* OH-terminated α-cristobalite SiO2(101) with 4.9 OH nm⁻² as single silanols, reaction O-AlEt2* + H2 → O-AlHEt* + C2H6 (co-reactant's ligand exchange; following O-H* + AlEt3 → O-AlEt2* + C2H6; the grafted Al is bonded to one O and one OH of the surface), 1.63 nm² cell: r2SCAN+rVV10 saddle-point distance R(H···C) of the bond formed in the reaction 1.48 Å, saddle-point distance R(Al···H) of the bond formed in the reaction 1.77 Å, H-H distance at the transition state (a bond that the reaction breaks) 1.06 Å, saddle-point distance R(Al···C) of the bond broken in the reaction 2.10 Å, transition-state ν_imag (lower bound) 1231 cm-1